DFT results

Formula	Symmetry	Functional	Remark	Formation energy per atom [eV/atom]
Rh7In3 intermetallic	#12	GGA-PBEsol	-	-0.16
scandium gold oxide (Sc3AuO6)	#2	HSE	-	-2.78
MoW5Si2	P-4m2	PET-OMat-S (machine-learned potential)	-	-0.09
WRh5 intermetallic	#38	mBEEF	doubtful: it includes the strain energy of another functional's geometry	-0.14
titanium telluride (TiTe)	#129	MACE-MPA-0 (machine-learned potential)	doubtful: it includes the strain energy of another functional's geometry	-0.67
MgInBi intermetallic	#62	GGA-PBEsol	-	-0.12
hafnium niobium nitride (Hf5NbN6)	#155	r²SCAN	-	-1.76
Ga4InAs4Sb	#8	DFT-LDA	doubtful: it includes the strain energy of another functional's geometry	-0.25
lead mercury selenide (PbHg3Se4)	#121	GGA-PBEsol	-	-0.20
TiHfZr7 intermetallic	#187	OFR2	-	0.01
MnFe2Pd3Ni3 intermetallic	#155	HSE	-	-0.24
Zn3Al3Ga2 intermetallic	#166	BEEF-vdW	-	0.05
strontium cadmium germanide (SrCd2Ge2)	#139	rev-vdW-DF2	doubtful: it includes the strain energy of another functional's geometry	-0.32
AgCuSn intermetallic	#139	PET-OMAD-S (machine-learned potential)	-	0.02
NiSiSe	Pca21	DFT-LDA	doubtful: it includes the strain energy of another functional's geometry	-0.36
Fe2PdB2	P4/mbm	r²SCAN	-	-0.06
Al4PAsSb2	#38	r2SCAN+rVV10	doubtful: it includes the strain energy of another functional's geometry	-0.39
AsP5	#8	HSE06+D3(BJ)	doubtful: it includes the strain energy of another functional's geometry	0.06
Rh4Al	I4/m	GGA-PBEsol	-	-0.38
IrNiCu2Ag3 intermetallic	#8	r2SCAN+rVV10	doubtful: it includes the strain energy of another functional's geometry	0.29
HfSi3O8	#71	SevenNet-l3i5 (machine-learned potential)	-	-2.69
ZnCd2NAs	#11	PET-MAD-S 1.6 (machine-learned potential)	-	0.12
Hf2FeCu intermetallic	#225	HSE	doubtful: it includes the strain energy of another functional's geometry	-0.01
HfZrCN	P3m1	GGA-PBEsol	-	-1.32
zirconium tin sulfide (ZrSn2S6)	#162	rVV10	-	-0.82
Li11MgNi4Ag2	Cm	r²SCAN	-	0.10
WRhNi6 intermetallic	#139	GGA-PBEsol	-	-0.05
Lu5ScSe4S4	P1	r²SCAN	-	-2.16
InAgS2O8	#12	GAM	-	-1.24
bismuth niobium oxide (BiNbO4)	#88	r²SCAN	-	-2.33
CdAg4Ge2S7	#9	DFT-LDA	doubtful: it includes the strain energy of another functional's geometry	-0.35
RhZnSn intermetallic	#216	DFT-LDA	doubtful: it includes the strain energy of another functional's geometry	-0.30